Simulation summary

| compound | symmetry | functional | calculated band gap [eV] |
|---|---|---|---|
| orthorhombic Cl2 O3 Te1 Zn2 | Pccn, #56 | HSE | 5.0 |